Simulation summary

When Cu(CF3C(O)CC(CF3)O)(cod) adsorbed on Al/Cu-terminated θ-CuAl2(101) (cod: 1,5-cyclooctadiene) is calculated with rev-vdW-DF2 (remark: some starts fell apart, so it may be short-lived), the shortest bond from adsorbate Cu to surface Al is 2.51 Å, the shortest bond from adsorbate Cu to surface Cu is 2.62 Å, the shortest bond from adsorbate O to surface Al is 1.78 Å, the shortest bond from adsorbate C to surface Al is 2.02 Å, the shortest bond from adsorbate C to surface Cu is 2.10 Å and the longest C-C bond length within the adsorbate is 1.56 Å.